First-principles data

Compound; Space group; Case; Functional; Lowest direct QP gap from one-shot GW starting from r2SCAN [eV]; Eg,dir − Eg (G0W0 on r2SCAN) [eV]
W2Te2SeS; P21/c, monoclinic; start: r²SCAN; G₀W₀@r2SCAN; 1.38; 0.19
AlGaSeS; P63mc, hexagonal; start: r²SCAN; G₀W₀@r2SCAN; 3.45; 0.74